Computed values

Formula & Symmetry & System & Functional & Result \\
\hline
La$_3$Ir & - & slab model of the (100) surface, about 11 Å thick, with Y for the outermost La & HSE12s & electronic DOS in a window of about ±0.2 eV centered on the Fermi energy 1.046 states/eV per atom \\
Tb$_2$Co$_2$I & P6$_3$/mmc & neutral I vacancy, 30-atom cell & MGGAC & electronic DOS in a window of about ±0.4 eV centered on the Fermi energy 1.251 states/eV per atom; spin polarization near the Fermi level -56.12 %; total magnetization of the cell 90.25 μB; largest local magnetic moment (spin contribution) 5.836 μB \\
ordered GaP$_{0.2}$Sb$_{0.8}$ & Imm2 & (010) face, 10.6 Å film & LDA & computed lowest direct bandgap 0.460 eV \\
Ti$_3$Al & Pm$\bar{3}$n & Ga incorporated on the Al sublattice, 1 in 8 & OFR2 & electronic DOS in a window of about ±0.4 eV centered on the Fermi energy 1.413 states/eV per atom \\
BaSrBi$_2$O$_5$ & Pnma & - & GGA-PBEsol & heat of formation -2.02 eV atom⁻¹ \\
Ti$_5$Ta & P$\bar{6}$2m & Hf incorporated on the Ta sublattice, 1 in 6 & HSE & substitutional energy -0.12 eV \\
ZnTe & - & C incorporated on the Zn sublattice, 1 in 16 & r²SCAN & substitutional energy 5.80 eV \\
Y$_2$RuFe$_3$ & P6$_3$/mmc & - & GGA-PBEsol & second-order elastic constant C$_{13}$ 92.72 GPa; second-order elastic constant C$_{33}$ 202.7 GPa; second-order elastic constant C$_{44}$ 35.25 GPa; largest local magnetic moment (spin contribution) 1.742 μB; Voigt-Reuss-Hill Poisson ratio ν$_{VRH}$ 0.346; v$_L$ (polycrystal) 4.801 km/s \\